[PBEsol ΔSCF on r2SCAN+rVV10 geometries] amorphous Si3N4 with 4.3 NH2 and 4.3 NH per nm², Al atom (bonded to 2 C and Cl, and to N of the surface) of intact adsorbed AlMe2Cl, coverage 0.86 per nm² (remark: its lab check passed, but had no case like this; one small patch, and a learned potential made the glass; the surface is metastable, as it has a lower form; its calibration, in a metal, may not carry over): core-level Al 2p3/2 binding energy (from the vacuum level of the adsorbate-free surface, calibrated to one measured line) = 76.90 eV
[r2SCAN+rVV10] AbC BcA-stacked parallel HfSe2-on-ZrSe2 heterobilayer, bottom-up stacking notation, uppercase anions, strained into a commensurate 1×1 cell (remark: not checked against measurements): calculated band gap = 0.70 eV